Simulation summary

Formula  Symmetry  Case  Method  Remark  Result
Sc2Mn3Al  R-3m  -  mBEEF  -  density of states within about 0.4 eV of the Fermi level 0.805 states/eV per atom
tetragonal Al₂NiNb  I4̄m2  Cd substituting for Al (CdAl) (site 2 of 2), 10% Cd  GGA-PBEsol  -  density of states within about 0.4 eV of the Fermi level 0.758 states/eV per atom
tetragonal Mn₄NbP₂(0 0 1) surface  P4₂/mnm  3.6 Å film  HISS  -  density of states within about 0.4 eV of the Fermi level 0.617 states/eV per atom
triclinic PdNF  P1̄  neutral Pd vacancy defect (VPd), 36-atom cell  v2-sregTM  -  density of states within about 0.4 eV of the Fermi level 0.231 states/eV per atom
orthorhombic AlCuAu  Ama2  -  GGA-PBEsol  doubtful  density of states within about 0.4 eV of the Fermi level 0.256 states/eV per atom
orthorhombic Al₄CuNi₂Pt  Pmmm  neutral antisite Cu on the Al sublattice (CuAl), 32-atom cell  r²SCAN+rVV10  -  density of states within about 0.4 eV of the Fermi level 0.343 states/eV per atom
tetragonal SnGa₃Au₄Ba₂  P4̄m2  -  HISS  -  density of states within about 0.4 eV of the Fermi level 0.384 states/eV per atom
rhombohedral V₂TaTiO₆  R3  -  r²SCAN+rVV10  -  density of states within about 0.4 eV of the Fermi level 0.353 states/eV per atom; spin polarisation near the Fermi level -18.50 %; largest spin moment on one atom 2.128 μB
tetragonal AlNiS₂  I4̄2d  Pt substituting for Ni (PtNi), 25% Pt  LDA  -  density of states within about 0.4 eV of the Fermi level 0.610 states/eV per atom; spin polarisation near the Fermi level -32.21 %; net spin moment of the cell 2.38 μB; largest spin moment on one atom 0.658 μB
Hf5IrGa2  Fmmm  -  vdW-DF-cx  -  density of states within about 0.4 eV of the Fermi level 1.015 states/eV per atom
tetragonal SnZn₄Au₃Sr₂  P4̄m2  -  HSE  -  density of states within about 0.4 eV of the Fermi level 0.374 states/eV per atom
tetragonal Al₄Ni₂CoIr  I4mm  neutral Al vacancy defect (VAl) (site 1 of 2), 32-atom cell  mBEEF  -  density of states within about 0.4 eV of the Fermi level 0.462 states/eV per atom
rhombohedral Fe₂O₃  R3̄c  F substituting for O (FO), 4.17% F  r²SCAN  -  density of states within about 0.4 eV of the Fermi level 0.286 states/eV per atom; spin polarisation near the Fermi level -92.27 %; largest spin moment on one atom 4.059 μB
tetragonal Zn₂Ag₅Mg  I4/mcm  -  r²SCAN-L  -  density of states within about 0.4 eV of the Fermi level 0.269 states/eV per atom
La3Ru2  R-3c  neutral Ar interstitial, 30-atom cell  MS1  doubtful: the cells may differ in a second way, such as a distortion that only some of them made, so their differences needn't come from the stated change  density of states within about 0.4 eV of the Fermi level 0.575 states/eV per atom
ThSi2-type YSi₂  -  Ca substituting for Y (CaY), 1 in 10  M06-SX  -  density of states within about 0.4 eV of the Fermi level 0.318 states/eV per atom